r²SCAN+rVV10 predicts that acetic acid adsorbed on GaN(10-10), with one F on each top Ga and one H on each top N (molecular adsorption, coverage 1.01 nm⁻²) has a shortest hydrogen bond (O-H···F, from the adsorbate's H to the acceptor) of 1.69 Å, a largest change in C-O bond length on adsorption of -0.038 Å, a largest change in O-H bond length on adsorption of 0.017 Å and a largest change in C-C bond length on adsorption of -0.007 Å. rev-vdW-DF2 predicts that an ordered monolayer of C6H6O (R-OH → RO* + H*, R = phenyl, H* on a surface anion) on clean AlN(10-10) surface (areal density 2.59 nm⁻², 2-molecule supercell) (remark: not checked against measurements) has a reaction energy per molecule (from the uncoated surface and the gas, negative if favourable) of -3.90 eV and a reaction energy per area (from the uncoated surface and the gas, negative if favourable) of -10.1 eV/nm². ωB97M-V//r²SCAN+rVV10 with a CCSD(T) cluster correction predicts that the reaction OH* + CF3COOH → O2CCF3* + H2O (surface group's replacement) on hydroxylated (101) surface of α-cristobalite SiO₂, 4.9 OH nm⁻², all single silanols (lateral cell area of 1.63 nm²) (remark: not checked against measurements; a higher saddle may lie on the way; the saddle covers only a later part of the step; the saddle covers only part of the step) has a reverse barrier (from the adsorbed products) of 0.70 eV. DD-r²SCAN gives the Ta_Cd defect in sphalerite-type cadmium(II) telluride (overall spin moment 0 μB when the defect charge is +3, 1 μB when it is +2) (remark: such values missed their lab check) a vertical emission energy if radiative (electron capture at charge +3) of 1.22 eV, a vertical photoionization energy (electron release from charge +2) of 1.80 eV and a vertical photoionization energy (hole release from charge +3) of 0.58 eV. ωB97M-V//r²SCAN+rVV10 gives the reaction Zr(NMe2)4 → Zr(NMe2)3* + NMe2* (dissociative adsorption) on m-HfO₂(-111) (clean) (lateral cell area of 1.31 nm²) (remark: not checked against measurements; other bonds change too) a reaction energy (from the separated reactants to the product) of -3.59 eV. optB88-vdW//rev-vdW-DF2 gives CH₃ adsorbed on (100)-oriented, Co/Si-terminated CoSi after prior adsorption of 8.5 Cl atoms per nm² (lateral cell area: 1.17 nm²) (remark: the same calculation in rev-vdW-DF2 missed its lab check on clean surfaces; the surface itself rearranges) an adsorption energy (negative if bound) of -1.23 eV and a change in adsorption energy from the clean surface (positive if weaker) of 1.00 eV. r²SCAN+rVV10 predicts that 1L Ga₂SSe₂ (α-In₂Se₃ prototype, bottom→top Se-Ga-S-Ga-Se) (relaxation started from the polar configuration with the tetrahedral metal site below the octahedral one) has a lattice constant of 3.731 Å. harmonic transition-state theory on r²SCAN+rVV10//rev-vdW-DF2 gives the reaction Ir(acac)(CO)2* → Ir(acac)(CO)* + CO* on Ir(211) precovered with 7.7 CO per nm² (1.82 nm² cell, acac: acetylacetonate) (remark: the same calculation in rev-vdW-DF2 missed its lab check on clean surfaces' barriers; an adsorbed state may be short-lived; it may split as it lands; may be too fast, as any rise to the separated fragments isn't counted) a log10 of the forward rate constant in s⁻¹ (200 °C) of 12.8, a log10 of the forward rate constant in s⁻¹ (300 °C) of 12.8 and a log10 of the forward rate constant in s⁻¹ (400 °C) of 12.9. optB88-vdW//rev-vdW-DF2 gives the reaction Al(C2H5)(EtCp)* → Al(EtCp)* + C2H5* on Al-terminated Ni2Al3(10-11) (remark: the same calculation in rev-vdW-DF2 missed its lab check; an adsorbate's ring lies on the surface, and has nearly left its metal; the barrier may be too low, as DFT didn't follow the whole path; the barrier may be far too high, as the path may not begin at the reactant's lowest pose) an activation barrier from the adsorbed reactant of 0.58 eV. HSE06-D3(BJ)//r²SCAN+rVV10 predicts that the reaction Zr(Me2amd)2* + F* + H(Me2amd)(g) → Zr(Me2amd)3* + HF(g) (Me2amd = N,N'-dimethylacetamidinate) at a top Zr atom (originally bonded to 6 F; already out on the surface, 6.4 Å from its lattice site) on fluorinated m-ZrO₂(-111) with 18.0 F/nm² (reconstructed surface, 1.33 nm² cell) (remark: not checked against measurements; includes a rearrangement of the surface; the surface has many rebuilt forms, and lower ones may exist; the surface is metastable, as it has a lower form) has a reaction energy of the ligand's uptake of 0.49 eV. RPBE on r²SCAN geometries predicts that In on Ni's site in amorphous Ni55W45 (mean over sites) (remark: not checked against measurements; a learned potential made the glass; only 1 site gave a value; sites were chosen for an easy hop of the host's atom) has a binding energy to a neighbouring Ni vacancy (positive if they attract) of -0.37 eV. r²SCAN + Landauer transport predicts that the Mo-doped Σ5 (310)[001] symmetric tilt grain boundary in bcc W (substituted for W, areal solute concentration 6.3 atoms/nm²) (remark: this method missed its lab check on pure metals' clean boundaries; may not be converged) has a specific resistance added to the clean boundary's of -0.050 fΩ m², a specific resistance of 1.08 fΩ m², a mean electron reflection probability of 48.5 % and a Landauer conductance per area of 0.4476 ×10¹⁵ S/m². ωB97X-D3(BJ) gives an intermediate of the gas-phase reaction Hf(N(CH3)2)4 + Si(NH2)4 → Hf(N(CH3)2)3(NH2) + Si(NH2)3(N(CH3)2) (singlet, with both the old and the new bonds; second reactant: a molecular model of an amino group; surface modeled: silicon nitride) a Hf-N distance (bond that the reaction breaks) of 2.33 Å, a Hf-N Mayer bond order (bond that the reaction breaks) of 0.46, a Si-N distance (bond that the reaction breaks) of 1.80 Å, a Si-N Mayer bond order (bond that the reaction breaks) of 0.99, a Hf-N distance (bond that the reaction forms) of 2.41 Å and a Hf-N Mayer bond order (bond that the reaction forms) of 0.39. r²SCAN predicts that an O atom (bonded to 2 In and 2 Zn; to 3 In and 1 Zn without the defect; 2.03 Å from the defect) at an O vacancy (charge +2; the missing O was bonded to 1 In and 3 Zn; nearest metals Zn at 1.9 Å, Zn at 2.1 Å, In at 2.5 Å, Zn at 2.6 Å and Zn at 3.1 Å) in a-In–Ga–Zn–O with cation ratio In:Ga:Zn = 2:1:3 (remark: such values missed their lab check; a learned potential made the glass; the sign means little, as η is near 1) has a quadrupole coupling C_Q of ¹⁷O of -2.03 MHz and a field-gradient asymmetry η of 0.96. LC-ωPBE-D3(BJ)/SMD//B3LYP-D4 gives Ge-Ge bond cleavage in GeH(GeH₃)(OH)-GeH₃ (a cluster model of germanium) by NH₂O⁻ in aqueous solution (associative pathway, 3 additional explicit waters, etchant concentration 1 mol/L) (remark: this method missed its lab check; the change with temperature is unreliable; ωB97M-V's barriers for Ge and SiGe are far above those from measured etch rates) a log10 of the Eyring rate per bond in s⁻¹ (80 °C, 1 mol/L of etchant) of -0.7. PBEsol ΔSCF on r²SCAN+rVV10 geometries gives a C atom (in C4H10Al; bonded to 2 H, C and Al, and to Ga of the surface) of reacted AlEt3 (split into C4H10Al (on Ga and O) and C2H5 (on Ga)) on pristine β-Ga₂O₃(010) (adsorbate coverage of 0.73 per nm²) (remark: not checked against measurements; the surface is metastable, as it has a lower form; other products may be lower) a core-level C 1s binding-energy shift (relative to C bonded to 2 H, C and Al in gaseous AlEt3) of 1.19 eV. rev-vdW-DF2 predicts that an ordered monolayer of the alcohol C4H10O (R-OH → RO* + H*, R = butyl, H* on a surface anion) on adsorbate-free α-Al₂O₃(1-102) (areal density 4.11 nm⁻², 1-molecule supercell) (remark: this kind of calculation missed its lab check; such tilts were far too large) has a tilt of the tails from the surface normal of 41 degrees. r²SCAN gives cleavage along a (0001) plane doped with Cd at Ru sites in elemental ruthenium (space group #194) (Γ_Cd = 3.95 nm⁻² (1 per 4 primitive 2D cells), cell charge q = 0, cleaved between atomic planes spaced by 2.13 Å) (remark: r2SCAN probably overstates the clean faces' magnetism) a rigid separation energy (at a rigid opening of 0.25 Å) of 0.398 J/m², a rigid separation energy (at a rigid opening of 0.45 Å) of 0.982 J/m², a rigid separation energy (at a rigid opening of 0.54 Å) of 1.270 J/m², a rigid separation energy (at a rigid opening of 0.65 Å) of 1.622 J/m², a rigid separation energy (at a rigid opening of 0.9 Å) of 2.370 J/m² and a rigid separation energy (at a rigid opening of 1.4 Å) of 3.492 J/m². HSE06 on r²SCAN geometries gives 4H-SiC (P63mc) with Te on 1.56% of the C sites (7.6×10²⁰ cm⁻³) (periodic array of neutral dopants, site beside 4 Si (hexagonal), at the undoped r2SCAN lattice, site symmetry m, no spin-orbit coupling) (remark: not checked against measurements; another form is close in energy, and other methods may prefer it; one dopant per cell can't show mixed charge states) a number of free carriers per dopant in the host's bands of 0.00. LAK on r²SCAN geometries gives an O atom (bonded to 3 In; 3.70 Å from the defect) at interstitial H (charge -1; as a hydroxyl; nearest metals In at 2.4 Å, In at 2.5 Å, Zn at 2.6 Å, Zn at 2.8 Å and In at 3.0 Å) in non-crystalline In-Zn oxide of metal composition In:Zn = 1:3 (remark: such values missed their lab check; a learned potential made the glass; it may ionize in a larger cell; metals trap two of the electrons, and in HSE06 such forms are almost never as stable as charge +1) a quadrupole coupling C_Q of ¹⁷O of 3.52 MHz. HSE06 predicts that the Al_Y defect in bixbyite yttrium sesquioxide (charge -1, spin 1/2, on the Y site with 6 O at a mean 2.28 Å, about C1 symmetry, nucleus: Y with 6 O at 2.22 to 2.47 Å, 3.77 Å from the atom with the most spin) (remark: hardly checked against measurements for such a metal; the orbital term is left out, and may be large; the isotropic part lacks core polarization) has an isotropic ⁸⁹Y hyperfine coupling a of -49.1 MHz and an axial ⁸⁹Y hyperfine coupling b (A∥ = a + 2b) of -4.29 MHz. HSE06+rVV10 on r²SCAN+rVV10 geometries gives single Mn atom on suspended single-layer 1T-SnS₂ with one V_S in the top face (remark: the same calculation in r2SCAN+rVV10 missed its lab check; a lower state that displaces an atom of the sheet isn't counted) a binding energy (at its deepest site, against the free atom, positive if bound) of 3.46 eV and an energy relative to an adatom on the pristine sheet (at its deepest site) of -0.63 eV. HSE06 on r²SCAN geometries gives an O atom (bonded to 1 In and 3 Zn; to 2 In and 2 Zn without the defect; 3.62 Å from the defect) at interstitial H (charge -1; as a hydroxyl; nearest metals In at 2.5 Å, In at 2.6 Å, In at 2.8 Å, In at 2.9 Å and In at 3.3 Å) in amorphous In-Zn oxide (In:Zn = 1:2) (remark: such values missed their lab check; a learned potential made the glass; metals trap two of the electrons, and in HSE06 such forms are almost never as stable as charge +1; includes a lasting rearrangement of the glass) a quadrupole coupling C_Q of ¹⁷O of -2.34 MHz. HSE06 gives near-interfacial O_i defect in an a-Al₂O₃/a-InGaZnO₄ stack (host a-Al₂O₃, depth from interface 2: 5.0 Å, bonded neighbors: 1 O at q = +2, 3 Al at q = -2) (remark: one site in one model; its depth differs with its charge; this method missed its lab check) a transition level above valence band of amorphous InGaZnO4 (0/-2) of 2.13 eV, a transition level below conduction band of amorphous InGaZnO4 (0/-2) of 0.49 eV, a transition level above valence band of amorphous Al2O3 (0/-2) of 1.83 eV and a transition level below conduction band of amorphous Al2O3 (0/-2) of 3.61 eV.